DFT results

PBEsol predicts that As4BaCd4Sr (No. 164) (2:2 superlattice) (remark: doubtful: it includes the strain energy of another functional's geometry) has a formation energy of -0.6 eV per atom. PBEsol gives GeRh2Si (No. 26) (3:3 superlattice) a formation energy of -0.7 eV per atom. r²SCAN+rVV10 predicts that a sheet of CrSe2 has a density of states within about 0.2 eV of the Fermi level of 0.592 states/eV per atom, a spin polarisation near the Fermi level of 73.95 % and a largest spin moment on one atom of 2.634 μB. PBEsol gives GePd2Si (No. 26) a calculated band gap of 0.0 eV. r2SCAN gives IrNiPtCu3 (P3m1) (1 + 1 superlattice) a density of states within about 0.4 eV of the Fermi level of 0.637 states/eV per atom, a spin polarisation near the Fermi level of -17.08 % and a largest spin moment on one atom of 0.803 μB. LDA predicts that Al2AsP (No. 123) (1:1 superlattice) has a volume of 17 Å³ per atom. rSCAN predicts that Pt (remark: doubtful) has a density of states within about 0.4 eV of the Fermi level of 1.476 states/eV per atom. HSE06@PBE gives a 2D form of Br2Pb a calculated band gap of 3.7 eV. PBEsol gives Si4TaTiZr2 (No. 6) (2:2 superlattice) a volume of 16 Å³ per atom. PBE+D3(BJ) predicts that a 2D form of MoSTe has a lattice constant a of 3.321 Å, a mean distance to the nearest neighbour of 2.517 Å and a height between the outermost atoms of 3.388 Å. PET-OMat-S (machine-learned potential) predicts that SnSi2 (I41/amd) has an elastic constant C44 of 50.12 GPa, a Poisson's ratio (Hill average) of 0.241, a Vickers hardness (empirical estimate) of 5.942 GPa, a longitudinal speed of sound in a polycrystal of 5.468 km/s, a transverse speed of sound in a polycrystal of 3.193 km/s and an elastic Debye temperature of 360.2 K. r2SCAN predicts that a 2D form of Cl2Co (remark: doubtful: it includes the strain energy of another functional's geometry) has a formation energy of -1.0 eV per atom. PBE gives Al4AsP3 (No. 38) a volume of 21 Å³ per atom. revPBE predicts that Co2Ni3Pt3 (No. 47) has a net magnetic moment of 0.9 μB per atom. TPSS predicts that As2MoTa (No. 11) (remark: doubtful: it includes the strain energy of another functional's geometry) has a formation energy of -0.3 eV per atom. PBE gives Au3Ir4Pd3 (No. 59) (2:2 superlattice) a density of states within about 0.4 eV of the Fermi level of 1.241 states/eV per atom.